Simulation summary

r²SCAN+rVV10 gives Hg3CdS4 (Pmn21) a lattice vibrational free energy at 50 K of 26 meV atom⁻¹, a lattice vibrational free energy at 100 K of 18 meV atom⁻¹, a lattice vibrational free energy at 200 K of -11 meV atom⁻¹, a lattice vibrational free energy at 298 K of -50 meV atom⁻¹, a lattice vibrational free energy at 600 K of -214 meV atom⁻¹ and a lattice vibrational free energy at 1000 K of -489 meV atom⁻¹.
r2SCAN predicts that Y1 Zn12 (I4/mmm, #139) has a lattice vibrational free energy at 50 K of 25 meV atom⁻¹, a lattice vibrational free energy at 100 K of 20 meV atom⁻¹, a lattice vibrational free energy at 200 K of -3 meV atom⁻¹, a lattice vibrational free energy at 298 K of -37 meV atom⁻¹, a lattice vibrational free energy at 600 K of -185 meV atom⁻¹ and a lattice vibrational free energy at 1000 K of -441 meV atom⁻¹.
r²SCAN+rVV10 predicts that Cd1 Rb1 Tb1 Te3 (Cmcm, #63) has a lattice vibrational free energy at 50 K of 15 meV atom⁻¹, a lattice vibrational free energy at 100 K of 6 meV atom⁻¹, a lattice vibrational free energy at 200 K of -27 meV atom⁻¹, a lattice vibrational free energy at 298 K of -71 meV atom⁻¹, a lattice vibrational free energy at 600 K of -253 meV atom⁻¹ and a lattice vibrational free energy at 1000 K of -555 meV atom⁻¹.
r2SCAN predicts that Fe5 Ni4 (I4/mmm, #139) has a lattice vibrational free energy at 50 K of 38 meV atom⁻¹, a lattice vibrational free energy at 100 K of 36 meV atom⁻¹, a lattice vibrational free energy at 200 K of 22 meV atom⁻¹, a lattice vibrational free energy at 298 K of -2 meV atom⁻¹, a lattice vibrational free energy at 600 K of -118 meV atom⁻¹ and a lattice vibrational free energy at 1000 K of -331 meV atom⁻¹.
r2SCAN gives F16 Ga2 Sr5 (Ccce, #68) a lattice vibrational free energy at 50 K of 45 meV atom⁻¹, a lattice vibrational free energy at 100 K of 43 meV atom⁻¹, a lattice vibrational free energy at 200 K of 29 meV atom⁻¹, a lattice vibrational free energy at 298 K of 5 meV atom⁻¹, a lattice vibrational free energy at 600 K of -107 meV atom⁻¹ and a lattice vibrational free energy at 1000 K of -314 meV atom⁻¹.
r2SCAN predicts that L12 Mn3Ir (Pm-3m) has a lattice vibrational free energy at 50 K of 33 meV atom⁻¹, a lattice vibrational free energy at 100 K of 31 meV atom⁻¹, a lattice vibrational free energy at 200 K of 14 meV atom⁻¹, a lattice vibrational free energy at 298 K of -13 meV atom⁻¹, a lattice vibrational free energy at 600 K of -138 meV atom⁻¹ and a lattice vibrational free energy at 1000 K of -364 meV atom⁻¹.
r²SCAN+rVV10 gives As1 Cl1 Hg3 S4 (P6_3mc, #186) a lattice vibrational free energy at 50 K of 28 meV atom⁻¹, a lattice vibrational free energy at 100 K of 21 meV atom⁻¹, a lattice vibrational free energy at 200 K of -4 meV atom⁻¹, a lattice vibrational free energy at 298 K of -41 meV atom⁻¹, a lattice vibrational free energy at 600 K of -195 meV atom⁻¹ and a lattice vibrational free energy at 1000 K of -459 meV atom⁻¹.
r²SCAN+rVV10 gives AuSbTe (C2/c) a lattice vibrational free energy at 50 K of 18 meV atom⁻¹, a lattice vibrational free energy at 100 K of 10 meV atom⁻¹, a lattice vibrational free energy at 200 K of -20 meV atom⁻¹, a lattice vibrational free energy at 298 K of -62 meV atom⁻¹, a lattice vibrational free energy at 600 K of -235 meV atom⁻¹ and a lattice vibrational free energy at 1000 K of -524 meV atom⁻¹.
r2SCAN predicts that Ag2 Cu1 O4 Pt1 (P2/m, #10) has a lattice vibrational free energy at 50 K of 57 meV atom⁻¹, a lattice vibrational free energy at 100 K of 54 meV atom⁻¹, a lattice vibrational free energy at 200 K of 38 meV atom⁻¹, a lattice vibrational free energy at 298 K of 15 meV atom⁻¹, a lattice vibrational free energy at 600 K of -94 meV atom⁻¹ and a lattice vibrational free energy at 1000 K of -295 meV atom⁻¹.
r²SCAN+rVV10 predicts that sulvanite-type copper tantalum telluride has a lattice vibrational free energy at 50 K of 23 meV atom⁻¹, a lattice vibrational free energy at 100 K of 18 meV atom⁻¹, a lattice vibrational free energy at 200 K of -7 meV atom⁻¹, a lattice vibrational free energy at 298 K of -43 meV atom⁻¹, a lattice vibrational free energy at 600 K of -197 meV atom⁻¹ and a lattice vibrational free energy at 1000 K of -462 meV atom⁻¹.
r²SCAN+U+rVV10 gives Br9 Cs3 Fe2 (P6_3/mmc, #194) a lattice vibrational free energy at 50 K of 17 meV atom⁻¹, a lattice vibrational free energy at 100 K of 8 meV atom⁻¹, a lattice vibrational free energy at 200 K of -25 meV atom⁻¹, a lattice vibrational free energy at 298 K of -69 meV atom⁻¹, a lattice vibrational free energy at 600 K of -248 meV atom⁻¹ and a lattice vibrational free energy at 1000 K of -546 meV atom⁻¹.
r2SCAN gives B1 Ba1 Li1 S3 (P2_1/c, #14) a lattice vibrational free energy at 50 K of 51 meV atom⁻¹, a lattice vibrational free energy at 100 K of 48 meV atom⁻¹, a lattice vibrational free energy at 200 K of 31 meV atom⁻¹, a lattice vibrational free energy at 298 K of 6 meV atom⁻¹, a lattice vibrational free energy at 600 K of -110 meV atom⁻¹ and a lattice vibrational free energy at 1000 K of -320 meV atom⁻¹.
r²SCAN+U predicts that Fe1 Na3 O3 (P2_1/c, #14) has a lattice vibrational free energy at 50 K of 53 meV atom⁻¹, a lattice vibrational free energy at 100 K of 52 meV atom⁻¹, a lattice vibrational free energy at 200 K of 41 meV atom⁻¹, a lattice vibrational free energy at 298 K of 21 meV atom⁻¹, a lattice vibrational free energy at 600 K of -78 meV atom⁻¹ and a lattice vibrational free energy at 1000 K of -266 meV atom⁻¹.
r2SCAN gives Au1 Ba2 Cu1 O4 (P4/mmm, #123) a lattice vibrational free energy at 50 K of 42 meV atom⁻¹, a lattice vibrational free energy at 100 K of 38 meV atom⁻¹, a lattice vibrational free energy at 200 K of 21 meV atom⁻¹, a lattice vibrational free energy at 298 K of -6 meV atom⁻¹, a lattice vibrational free energy at 600 K of -129 meV atom⁻¹ and a lattice vibrational free energy at 1000 K of -350 meV atom⁻¹.
r2SCAN gives As1 Eu1 Na1 S4 (Ama2, #40) a lattice vibrational free energy at 50 K of 34 meV atom⁻¹, a lattice vibrational free energy at 100 K of 29 meV atom⁻¹, a lattice vibrational free energy at 200 K of 9 meV atom⁻¹, a lattice vibrational free energy at 298 K of -21 meV atom⁻¹, a lattice vibrational free energy at 600 K of -157 meV atom⁻¹ and a lattice vibrational free energy at 1000 K of -395 meV atom⁻¹.
r²SCAN+rVV10 predicts that Al2 Mg2 Se5 (P-3m1, #164) has a lattice vibrational free energy at 50 K of 36 meV atom⁻¹, a lattice vibrational free energy at 100 K of 32 meV atom⁻¹, a lattice vibrational free energy at 200 K of 15 meV atom⁻¹, a lattice vibrational free energy at 298 K of -12 meV atom⁻¹, a lattice vibrational free energy at 600 K of -139 meV atom⁻¹ and a lattice vibrational free energy at 1000 K of -366 meV atom⁻¹.
r²SCAN+rVV10 gives I1 S1 Sm1 (R-3m, #166) a lattice vibrational free energy at 50 K of 25 meV atom⁻¹, a lattice vibrational free energy at 100 K of 19 meV atom⁻¹, a lattice vibrational free energy at 200 K of -6 meV atom⁻¹, a lattice vibrational free energy at 298 K of -43 meV atom⁻¹, a lattice vibrational free energy at 600 K of -198 meV atom⁻¹ and a lattice vibrational free energy at 1000 K of -464 meV atom⁻¹.
r2SCAN gives Ba1 F8 Sc2 (C2/m, #12) a lattice vibrational free energy at 50 K of 51 meV atom⁻¹, a lattice vibrational free energy at 100 K of 50 meV atom⁻¹, a lattice vibrational free energy at 200 K of 39 meV atom⁻¹, a lattice vibrational free energy at 298 K of 20 meV atom⁻¹, a lattice vibrational free energy at 600 K of -79 meV atom⁻¹ and a lattice vibrational free energy at 1000 K of -267 meV atom⁻¹.
r²SCAN+rVV10 predicts that Bi1 Mg2 Sb1 Sr1 (P3m1, #156) has a lattice vibrational free energy at 50 K of 25 meV atom⁻¹, a lattice vibrational free energy at 100 K of 19 meV atom⁻¹, a lattice vibrational free energy at 200 K of -5 meV atom⁻¹, a lattice vibrational free energy at 298 K of -40 meV atom⁻¹, a lattice vibrational free energy at 600 K of -191 meV atom⁻¹ and a lattice vibrational free energy at 1000 K of -452 meV atom⁻¹.
r²SCAN+rVV10 predicts that Br4 C6 Na1 O2 (P2_1/c, #14) has a lattice vibrational free energy at 50 K of 95 meV atom⁻¹, a lattice vibrational free energy at 100 K of 92 meV atom⁻¹, a lattice vibrational free energy at 200 K of 78 meV atom⁻¹, a lattice vibrational free energy at 298 K of 59 meV atom⁻¹, a lattice vibrational free energy at 600 K of -34 meV atom⁻¹ and a lattice vibrational free energy at 1000 K of -206 meV atom⁻¹.
r2SCAN predicts that Hf1 La2 O5 (Cmcm, #63) has a lattice vibrational free energy at 50 K of 54 meV atom⁻¹, a lattice vibrational free energy at 100 K of 52 meV atom⁻¹, a lattice vibrational free energy at 200 K of 40 meV atom⁻¹, a lattice vibrational free energy at 298 K of 19 meV atom⁻¹, a lattice vibrational free energy at 600 K of -83 meV atom⁻¹ and a lattice vibrational free energy at 1000 K of -274 meV atom⁻¹.
r2SCAN predicts that thallium tetrafluoroaluminate (TlAlF4) (C2/c, #15) has a lattice vibrational free energy at 50 K of 53 meV atom⁻¹, a lattice vibrational free energy at 100 K of 50 meV atom⁻¹, a lattice vibrational free energy at 200 K of 34 meV atom⁻¹, a lattice vibrational free energy at 298 K of 10 meV atom⁻¹, a lattice vibrational free energy at 600 K of -102 meV atom⁻¹ and a lattice vibrational free energy at 1000 K of -307 meV atom⁻¹.
r2SCAN gives tau-V2Co21B6 a lattice vibrational free energy at 50 K of 54 meV atom⁻¹, a lattice vibrational free energy at 100 K of 53 meV atom⁻¹, a lattice vibrational free energy at 200 K of 43 meV atom⁻¹, a lattice vibrational free energy at 298 K of 24 meV atom⁻¹, a lattice vibrational free energy at 600 K of -71 meV atom⁻¹ and a lattice vibrational free energy at 1000 K of -254 meV atom⁻¹.
r2SCAN predicts that Sc9In3N2 (P-3m1) has a lattice vibrational free energy at 50 K of 39 meV atom⁻¹, a lattice vibrational free energy at 100 K of 36 meV atom⁻¹, a lattice vibrational free energy at 200 K of 21 meV atom⁻¹, a lattice vibrational free energy at 298 K of -4 meV atom⁻¹, a lattice vibrational free energy at 600 K of -123 meV atom⁻¹ and a lattice vibrational free energy at 1000 K of -340 meV atom⁻¹.
r2SCAN gives ScNb3(PO4)6 (R3) a lattice vibrational free energy at 50 K of 94 meV atom⁻¹, a lattice vibrational free energy at 100 K of 92 meV atom⁻¹, a lattice vibrational free energy at 200 K of 85 meV atom⁻¹, a lattice vibrational free energy at 298 K of 71 meV atom⁻¹, a lattice vibrational free energy at 600 K of -1 meV atom⁻¹ and a lattice vibrational free energy at 1000 K of -148 meV atom⁻¹.
r2SCAN gives O6 Ru1 Sr2 Tb1 (P2_1/c, #14) a lattice vibrational free energy at 50 K of 56 meV atom⁻¹, a lattice vibrational free energy at 100 K of 54 meV atom⁻¹, a lattice vibrational free energy at 200 K of 42 meV atom⁻¹, a lattice vibrational free energy at 298 K of 22 meV atom⁻¹, a lattice vibrational free energy at 600 K of -78 meV atom⁻¹ and a lattice vibrational free energy at 1000 K of -267 meV atom⁻¹.
r2SCAN gives europium(II) tetraborate (EuB4O7) (Pmn2_1, #31) a lattice vibrational free energy at 50 K of 119 meV atom⁻¹, a lattice vibrational free energy at 100 K of 118 meV atom⁻¹, a lattice vibrational free energy at 200 K of 114 meV atom⁻¹, a lattice vibrational free energy at 298 K of 105 meV atom⁻¹, a lattice vibrational free energy at 600 K of 53 meV atom⁻¹ and a lattice vibrational free energy at 1000 K of -63 meV atom⁻¹.
r2SCAN gives Fe2 Hf1 Si2 (Pbcm, #57) a lattice vibrational free energy at 50 K of 46 meV atom⁻¹, a lattice vibrational free energy at 100 K of 44 meV atom⁻¹, a lattice vibrational free energy at 200 K of 31 meV atom⁻¹, a lattice vibrational free energy at 298 K of 10 meV atom⁻¹, a lattice vibrational free energy at 600 K of -96 meV atom⁻¹ and a lattice vibrational free energy at 1000 K of -296 meV atom⁻¹.
r2SCAN gives double perovskite Nd2MgIrO6 a lattice vibrational free energy at 50 K of 62 meV atom⁻¹, a lattice vibrational free energy at 100 K of 60 meV atom⁻¹, a lattice vibrational free energy at 200 K of 50 meV atom⁻¹, a lattice vibrational free energy at 298 K of 33 meV atom⁻¹, a lattice vibrational free energy at 600 K of -58 meV atom⁻¹ and a lattice vibrational free energy at 1000 K of -234 meV atom⁻¹.
r2SCAN predicts that Al1 Cl1 H4 Na2 O4 (P4/nmm, #129) has a lattice vibrational free energy at 50 K of 142 meV atom⁻¹, a lattice vibrational free energy at 100 K of 141 meV atom⁻¹, a lattice vibrational free energy at 200 K of 131 meV atom⁻¹, a lattice vibrational free energy at 298 K of 116 meV atom⁻¹, a lattice vibrational free energy at 600 K of 37 meV atom⁻¹ and a lattice vibrational free energy at 1000 K of -114 meV atom⁻¹.
r²SCAN+U gives B2 Ge1 Ni1 O6 (R-3, #148) a lattice vibrational free energy at 50 K of 106 meV atom⁻¹, a lattice vibrational free energy at 100 K of 106 meV atom⁻¹, a lattice vibrational free energy at 200 K of 101 meV atom⁻¹, a lattice vibrational free energy at 298 K of 92 meV atom⁻¹, a lattice vibrational free energy at 600 K of 34 meV atom⁻¹ and a lattice vibrational free energy at 1000 K of -92 meV atom⁻¹.
r2SCAN predicts that LiScGeO4 (Pnma) has a lattice vibrational free energy at 50 K of 71 meV atom⁻¹, a lattice vibrational free energy at 100 K of 70 meV atom⁻¹, a lattice vibrational free energy at 200 K of 62 meV atom⁻¹, a lattice vibrational free energy at 298 K of 48 meV atom⁻¹, a lattice vibrational free energy at 600 K of -33 meV atom⁻¹ and a lattice vibrational free energy at 1000 K of -194 meV atom⁻¹.